Computed values

Q: What does rev-vdW-DF2 give for SiMe3(NMe2) adsorbed on bare θ-TaN(0001), ending in Ta (coverage 1.12 per nm², reacted: split into SiC4H12N (on Ta), CH2 (on Ta) and H (on Ta), 1 Si-C and 1 C-H bonds opened) (remark: the same calculation in r2SCAN+rVV10 missed its lab check; the surface is metastable, as it has a lower form; other products may be lower)?
A: The reactive adsorption energy from the gas (negative if exothermic) is -4.55 eV.

Q: What does r2SCAN-D4/SMD//B3LYP-D4 give for the aqueous cleavage of the Si-O bond of Si(OH)3-OAs(OH)2 (a cluster model of arsenic-doped oxide) by water (helped by H3PO4) (3 further explicit waters, etchant at 1 mol/L, an alternative to the lowest path found, associative path) (remark: this method missed its lab check)?
A: The Gibbs energy barrier at 25 °C (largest rise from the reactants or any minimum reached first) is 70.9 kJ/mol.